Calculated properties

Mg2 Pb3 S3 Se2 (R3̄m, No. 166) by MACE-MPA-0 (machine-learned potential) => lowest optical-branch frequency at the BZ center (negative for an imaginary mode) 27.26 cm⁻¹
YSc2In3N6 (P3m1) by DFT-PBEsol => lowest optical-branch frequency at the BZ center (negative for an imaginary mode) 65.76 cm⁻¹, average electronic part of the relative permittivity 9.609, direction-averaged lattice contribution to the thermal conductivity at room temperature 7.467 W/mK, phonon thermal conductivity perpendicular to the c-axis at room temperature 8.480 W/mK, average κL at room temperature (isotopically pure) 7.472 W/mK, polarization-averaged long-wavelength refractive index 3.100
Ge3 Pb1 Se2 Te2 (Cm, No. 8) by PET-OMat-S (machine-learned potential) => lowest optical-branch frequency at the BZ center (negative for an imaginary mode) 44.05 cm⁻¹
Al1 Cu1 Ru1 (Fmmm, No. 69) by DFT-PBEsol => lowest optical-branch frequency at the BZ center (negative for an imaginary mode) 103.1 cm⁻¹, electron-phonon coupling constant λ 0.399, conduction-electron mean free path at room temperature 4.548 nm
Cs1 I6 In2 La1 (R3, No. 146) by PET-OMAD-S+D3(BJ) (machine-learned potential) => lowest optical-branch frequency at the BZ center (negative for an imaginary mode) 18.12 cm⁻¹
Hg3 Te4 Zn1 (Amm2, No. 38) by DFT-PBEsol => lowest optical-branch frequency at the BZ center (negative for an imaginary mode) 16.29 cm⁻¹
BiFeO3 (Pm) by DFT-r2SCAN (remark: not the ground state; doubtful) => lowest optical-branch frequency at the BZ center (negative for an imaginary mode) 52.31 cm⁻¹
Au1 Mg1 Pt1 Rh1 (Pmmm, No. 47) by DFT-HSE06 => lowest optical-branch frequency at the BZ center (negative for an imaginary mode) 84.23 cm⁻¹
W2GeP (P4mm) by HSEsol => lowest optical-branch frequency at the BZ center (negative for an imaginary mode) 151.8 cm⁻¹
Ca1 Mn1 O8 S2 (C2/m, No. 12), same cell size and shape as CaCoS₂O₈ by B3LYP => lowest optical-branch frequency at the BZ center (negative for an imaginary mode) 13.55 cm⁻¹
Ga2 I4 Se1 (I4/mmm, No. 139) by optB88-vdW => lowest optical-branch frequency at the BZ center (negative for an imaginary mode) -45.81 cm⁻¹
Ba2CaWO6 (Fm-3m) by PET-OMat-S (machine-learned potential) => lowest optical-branch frequency at the BZ center (negative for an imaginary mode) -73.52 cm⁻¹